DFT results

amorphous InGaZnO_x (In/Ga/Zn molar ratio 2/1/1), O atom (bonded to 2 In, 1 Ga and 1 Zn; 2.78 Å from the defect) at an O vacancy with one H 3.7 Å away (charge -1; as H on metal; the missing O was bonded to 1 In, 1 Ga and 1 Zn; the metals nearest to the vacant site are In at 2.2 Å, In at 2.6 Å, Ga at 3.3 Å, Zn at 3.6 Å and Ga at 3.8 Å) | HSE06 on r²SCAN geometries (remark: such values missed their lab check; a learned potential made the glass; it may ionize in a larger cell; metals trap two of the electrons, and in HSE06 such forms are almost never as stable as charge +1; includes a lasting rearrangement of the glass) | quadrupole coupling C_Q of ¹⁷O: 3.45 MHz
Ga2O3 (amorphous), O atom (bonded to 3 Ga; 3.19 Å from the defect) at an O vacancy holding one H (charge -1; as H on metal; the missing O was bonded to 3 Ga; nearest metals Ga at 1.5 Å, Ga at 1.7 Å, Ga at 2.0 Å, Ga at 3.1 Å and Ga at 3.3 Å) | LAK on r²SCAN geometries (remark: such values missed their lab check; a learned potential made the glass; metals trap two of the electrons) | quadrupole coupling C_Q of ¹⁷O: 5.45 MHz